DFT results

Within r²SCAN+rVV10, rhombohedral MgNa3Rb3Br8 (R-3m, #166) is found to have a mean Bader basin volume (Rb) of 28.3 Å³, a mean Bader basin volume (Na) of 9.8 Å³, a mean Bader basin volume (Mg) of 6.2 Å³ and a mean Bader basin volume (Br) of 42.7 Å³.
orthorhombic PtU (Cmcm, #63) was studied in r2SCAN, where its mean Bader basin volume (U) equals 20.8 Å³ and its mean Bader basin volume (Pt) equals 25.0 Å³.
tetragonal Rh2LaGeSb (P4/nmm, #129) was studied in r2SCAN, where its mean Bader basin volume (La) equals 21.5 Å³, its mean Bader basin volume (Rh) equals 20.3 Å³, its mean Bader basin volume (Ge) equals 16.5 Å³ and its mean Bader basin volume (Sb) equals 22.2 Å³.
Within r2SCAN, tetragonal PtIr2Ni (P4mm, #99) is found to have a mean Bader basin volume (Ni) of 9.8 Å³, a mean Bader basin volume (Ir) of 14.5 Å³ and a mean Bader basin volume (Pt) of 15.7 Å³.
KScSiSe4 (P21/m) was studied in r²SCAN+rVV10, where its mean Bader basin volume (K) equals 21.9 Å³, its mean Bader basin volume (Sc) equals 11.5 Å³, its mean Bader basin volume (Si) equals 7.5 Å³ and its mean Bader basin volume (Se) equals 35.5 Å³.
Within r2SCAN, monoclinic Rh3Ni2V4 (C2/m, #12) is found to have a mean Bader basin volume (V) of 10.0 Å³, a mean Bader basin volume (Ni) of 12.5 Å³ and a mean Bader basin volume (Rh) of 16.8 Å³.
orthorhombic Ba2Te2Se5 (Imma, #74) was studied in r²SCAN+rVV10, where its mean Bader basin volume (Ba) equals 30.2 Å³, its mean Bader basin volume (Te) equals 28.1 Å³ and its mean Bader basin volume (Se) equals 36.1 Å³.
orthorhombic GeB4O7 (Pmn21, #31) was studied in r2SCAN, where its mean Bader basin volume (Ge) equals 15.1 Å³, its mean Bader basin volume (B) equals 1.2 Å³ and its mean Bader basin volume (O) equals 11.4 Å³.
monoclinic MnAg3Br6Cl2 (C2/m, #12) was studied in r²SCAN+U+rVV10, where its mean Bader basin volume (Ag) equals 17.2 Å³, its mean Bader basin volume (Mn) equals 11.9 Å³, its mean Bader basin volume (Br) equals 31.4 Å³ and its mean Bader basin volume (Cl) equals 27.7 Å³.
tetragonal Au8Hf (I4/mmm, #139) was studied in r2SCAN, where its mean Bader basin volume (Hf) equals 12.3 Å³ and its mean Bader basin volume (Au) equals 18.6 Å³.
Within r2SCAN, orthorhombic Sn2IrLa (Cmcm, #63) is found to have a mean Bader basin volume (La) of 23.9 Å³, a mean Bader basin volume (Ir) of 26.1 Å³ and a mean Bader basin volume (Sn) of 25.2 Å³.
Y6PtIn2 (P-62m) was studied in r2SCAN, where its mean Bader basin volume (Y) equals 20.8 Å³, its mean Bader basin volume (Pt) equals 41.0 Å³ and its mean Bader basin volume (In) equals 44.5 Å³.
Within r2SCAN, trigonal PtRh2Sr6 (P-31m, #162) is found to have a mean Bader basin volume (Sr) of 27.1 Å³, a mean Bader basin volume (Rh) of 52.4 Å³ and a mean Bader basin volume (Pt) of 57.6 Å³.
monoclinic InMg2TlCl6 (C2/c, #15) was studied in r²SCAN+rVV10, where its mean Bader basin volume (Tl) equals 30.7 Å³, its mean Bader basin volume (Mg) equals 6.2 Å³, its mean Bader basin volume (In) equals 28.7 Å³ and its mean Bader basin volume (Cl) equals 35.8 Å³.
tetragonal ZnPd6Mn (P4/mmm, #123) was studied in r2SCAN, where its mean Bader basin volume (Mn) equals 10.7 Å³, its mean Bader basin volume (Pd) equals 15.9 Å³ and its mean Bader basin volume (Zn) equals 11.2 Å³.
Within r²SCAN+rVV10, Mg3MnSe4 (P-43m) is found to have a mean Bader basin volume (Mg) of 6.8 Å³, a mean Bader basin volume (Mn) of 15.6 Å³ and a mean Bader basin volume (Se) of 42.6 Å³.